DFT results

With MACE-MPA-0 (machine-learned potential), we obtain for Ga2SbBi (space group I-42d) a formation energy of -0.08 eV/atom.
Calculations on Mg4Hf4CuAg3Zn4 (space group P-43m) with DFT-PBEsol (remark: doubtful) yield a density of states within about 0.4 eV of the Fermi level of 0.374 states/eV per atom.
With DFT-PBEsol, we obtain for Ga2BaGe2 (space group Cmcm) a bulk modulus of 54 GPa.
With DFT-HSE06, we obtain for a neutral C vacancy (next to 3 Mo and 1 Si) in MoSi2C3 (space group P6_3mc) (48-atom cell, chemical potentials of the pure elements) (remark: doubtful: it includes the strain energy of another functional's geometry) a formation energy of 0.96 eV.
With DFT-r2SCAN, we obtain for Ni3PdGeSi3 (space group R3) a lattice constant a of 6.455 Å and a lattice constant c of 8.202 Å.
Calculations on SnPtS2Se2 (space group C2) with r2SCAN0 yield a calculated widest gap near the Fermi level of 1.364 eV and a calculated gap between filled and empty levels of 1.364 eV.
Calculations on a neutral Mn vacancy in Au2Mn (space group Pnma) (24-atom host supercell) with DFT-r2SCAN yield a mean outward shift of the defect site's first shell of neighbours of -0.029 Å and a largest shift of a host atom of 0.062 Å.
Calculations on a sheet of V2MnBr6 (space group C2/m) (1 layer) with PBEsol+SOC (remark: not the ground state) yield an ionization potential of 4.56 eV.
With DFT-HSE06, we obtain for the (11-20) surface of MgCo4Ga3 (space group R-3m) (10.1 Å film) a density of states within about 0.2 eV of the Fermi level of 0.294 states/eV per atom.
With DFT-r2SCAN, we obtain for Ta3HfC2 (space group P6_3/mmc) a lattice constant a of 3.134 Å and a lattice constant c of 20.24 Å.
With PET-MAD-S 1.6 (machine-learned potential), we obtain for Ta5Rh (space group Cmmm) a shear modulus (Hill average) of 59.86 GPa, a Young's modulus (Hill average) of 160.8 GPa, a Poisson's ratio (Hill average) of 0.343, a longitudinal speed of sound in a polycrystal of 3.923 km/s, a transverse speed of sound in a polycrystal of 1.918 km/s and an elastic Debye temperature of 248.8 K.
With MACE-MPA-0 (machine-learned potential), we obtain for a neutral O interstitial defect in RuTa11 (space group C2/m) (in the tantalum-rich limit, using a cell of 24 atoms) a formation energy of -2.40 eV.